CuRuTeO6 (C2/c) by PBEsol+U → electronic part of the relative permittivity (εel) 7.61, ε_ion 7.49, optical index n 2.76, optical anisotropy Δn 0.459, sub-bandgap reflectance 0.219, electronic polarizability 16.6 Å³ per formula unit
TlPrTe2 (R-3m) by HSE06 hybrid DFT → electronic part of the relative permittivity (εel) 8.73, optical index n 2.96, optical anisotropy Δn 0.018, sub-bandgap reflectance 0.244, electronic polarizability 25.0 Å³ per formula unit